{"compound": "Sb2STe2", "space_group": "C2/m, no. 12", "system": "2D sheet, thickness of 2 layers", "method": "PBE+D3(BJ)", "mean distance to the nearest neighbour [Å]": 2.733, "height between the outermost atoms [Å]": 16.28, "mean spacing of the layers [Å]": 9.380}